DFT results

| Formula | Space group | Method | Atomic volume [Å³ per atom] |
|---|---|---|---|
| SrCuZn2Ga | Imm2 | r²SCAN | 19.4 |